1. Ti3Cu4 (I4/mmm), Bi substituting for Ti (10-fold site), 1 in 15: GGA-PBEsol substitution energy 1.48 eV
2. tetragonal ZrV$_{2}$Ru$_{3}$ (P4/mmm, tetragonal), (110) face, 6.3 Å slab: GGA-PBEsol density of states within about 0.2 eV of the Fermi level 1.092 states/eV per atom
3. orthorhombic TiVO$_{4}$ (Imm2, orthorhombic), (010) face, 9.4 Å slab: HSE largest spin moment on one atom 0.932 μB
4. tetragonal Mo$_{5}$Pt$_{4}$ (I4/mmm, tetragonal), (110) face, 17.7 Å slab: HISS (remark: doubtful: it includes the strain energy of another functional's geometry) surface energy 2.32 J/m2
5. hexagonal HfTiSi (P-62m, hexagonal), (10-10) face, 6.0 Å slab: GGA-PBEsol theoretical band gap 0.00 eV
6. rhombohedral GaAl$_{3}$As$_{2}$Sb$_{2}$ (R3m, rhombohedral), point defect Ga$_\text{Sb}^{×}$ (next to 3 Al and 1 Ga), 32-atom cell, μ$_{i}$ = μ$_{i}$(pure element): GGA-PBEsol (remark: doubtful) formation energy 1.38 eV
7. trigonal LiTl$_{2}$GaF$_{6}$ (P-3m1, trigonal), point defect V$_\text{Tl}^{×}$, 30-atom cell, μ$_{i}$ = μ$_{i}$(pure element): DFT-LDA (remark: doubtful: it includes the strain energy of another functional's geometry) formation energy 2.67 eV
8. ε-InSe (P-6m2, hexagonal), point defect Au$_\text{In}$ (site 2 of 2), 1 out of 16: HSE (remark: doubtful: it includes the strain energy of another functional's geometry) substitution energy 2.27 eV